Simulation summary

HfTiO4 (I-4m2), (100) surface, ending in HfTiO4 over HfTiO4, from the bulk band edges by HSE -> electron affinity χ 3.80 eV
La2 O11 Te4 (C2/c), (101) surface, outermost layer Te, subsurface O, from the bulk band edges by r²SCAN -> electron affinity χ 1.93 eV
LuNbO₄ (lutetium orthoniobate) (P2/c), (111̄) surface, outermost layer O, subsurface 2 O, from the bulk band edges by HSE -> electron affinity χ 3.30 eV
Ca2 Cr1 Hf1 O6 (P2₁/c), (101̄) surface, outermost layer O, subsurface O and O, from the bulk band edges by HSE -> electron affinity χ 4.42 eV